First-principles data

sodium gallate (NaGaO₂) (R3̄m), under biaxial strain of +1% in the (0001) plane / LDA / energy difference ΔE with respect to the unstrained lattice: 2.302 meV per atom / average in-plane normal stress (+ tensile, − compressive): 3.656 GPa
Al3 As5 B1 Ga1 (R3m), under biaxial strain of +1.5% in the (0001) plane / GFN1-xTB (tight binding) / energy difference ΔE with respect to the unstrained lattice: 4.153 meV per atom / average in-plane normal stress (+ tensile, − compressive): 2.125 GPa
Ga2 S1 Se1 Te2 Zn1 (P1), +1.6% biaxial strain in (100), no Poisson relaxation / PBEsol / energy difference ΔE with respect to the unstrained lattice: 3.802 meV per atom / average in-plane normal stress (+ tensile, − compressive): 1.415 GPa
magnesium cadmium sulfide (MgCd₂S₃) (P3m1), +3.6% biaxial strain in (0001), no Poisson relaxation / PBEsol (remark: doubtful) / energy difference ΔE with respect to the unstrained lattice: 23.93 meV per atom
Al1 C1 N1 Si1 (P3m1), under uniaxial strain of -2.4% in the [112̄0] direction / AM05 / energy difference ΔE with respect to the unstrained lattice: 7.860 meV per atom / uniaxial stress (+ tensile, − compressive): -10.08 GPa
beryllium zinc telluride (BeZnTe₂) (P4̄m2), under uniaxial strain of +0.75% in the [001] direction / PET-OMAD-S (machine-learned potential) / energy difference ΔE with respect to the unstrained lattice: 0.253 meV per atom / uniaxial stress (+ tensile, − compressive): 0.433 GPa
ordered Ga₀.₇₅Al₀.₂₅P₀.₅Sb₀.₅ (R3m), under uniaxial strain of +2.4% in the [112̄0] direction / CAM-B3LYP+SOC / energy difference ΔE with respect to the unstrained lattice: 5.260 meV per atom / uniaxial stress (+ tensile, − compressive): 2.791 GPa
K1 Na2 O1 P1 S3 (Cm), under biaxial strain of +3% in the (001) plane / r2SCAN / energy difference ΔE with respect to the unstrained lattice: 3.088 meV per atom / average in-plane normal stress (+ tensile, − compressive): 0.416 GPa
indium bismuth tantalum oxide (InBiTa₂O₈) (P1̄), under biaxial strain of +0.8% in the (001) plane / PBEsol / energy difference ΔE with respect to the unstrained lattice: 1.206 meV per atom / average in-plane normal stress (+ tensile, − compressive): 1.881 GPa
hawleyite (cadmium sulfide), +2.25% shear, axes [001] and [110] / SCAN+rVV10 / energy difference ΔE with respect to the unstrained lattice: 1.251 meV per atom / shear stress: 0.695 GPa
ordered In₀.₂₅Ga₀.₂₅Al₀.₅N (Amm2), under biaxial strain of -0.5% in the (001) plane / r2SCAN / energy difference ΔE with respect to the unstrained lattice: 0.501 meV per atom / average in-plane normal stress (+ tensile, − compressive): -1.246 GPa
silver tetracyanoborate (AgBC₄N₄) (P4̄3m), under uniaxial strain of -2% in the [001] direction / r2SCAN / energy difference ΔE with respect to the unstrained lattice: 0.111 meV per atom / uniaxial stress (+ tensile, − compressive): -0.093 GPa
A15 Mo3Sn (Pm-3n), +0.8% biaxial strain in the (110) plane / PET-MAD-S 1.6 (machine-learned potential) / energy difference ΔE with respect to the unstrained lattice: 2.308 meV per atom / average in-plane normal stress (+ tensile, − compressive): 2.788 GPa
Nb-Pt-Ga compound NbPtGa (F4̄3m), under uniaxial strain of +2% in the [001] direction / PBEsol / energy difference ΔE with respect to the unstrained lattice: 2.840 meV per atom / uniaxial stress (+ tensile, − compressive): 2.636 GPa
Ag2 Cd1 Ge1 Se1 Te3 (Cm), under uniaxial strain of -1% in the [100] direction / PBEsol / energy difference ΔE with respect to the unstrained lattice: 0.364 meV per atom / uniaxial stress (+ tensile, − compressive): -0.394 GPa
InGa5As6 (P31m), -1.5% uniaxial strain along [11-20] / MACE-MPA-0 (machine-learned potential) / energy difference ΔE with respect to the unstrained lattice: 1.316 meV per atom / uniaxial stress (+ tensile, − compressive): -1.137 GPa